1. clean Ge(001)-2×1, band of the Ge-P stretch of PH2 bonded to Ge (one mode per cell) at the reacting site after the step PH3(g) → PH2* + H* (at the two atoms of one dimer (bare Ge and bare Ge)), 2.6 nm² cell: r²SCAN+rVV10 (remark: the product may have lower forms) band position (harmonic approximation) 341 cm⁻¹, harmonic wavenumber ν̃ of the deuterated analogue (D instead of H) 333 cm⁻¹
2. pristine amorphous InGaZnO4, band of the umbrella of CH3 bonded to two Zn (mixed with the umbrella of CH3 bonded to Ga; one mode per cell) at the reacting site after the step AlMe2* → AlMe* + Me* (earlier: AlMe3 monomer dissociates at its bond to Me), 1.2 nm² supercell: rev-vdW-DF2 (remark: such values missed their lab check in r2SCAN+rVV10; one small patch, and a learned potential made the glass; the product may have lower forms) band position (harmonic approximation) 1190 cm⁻¹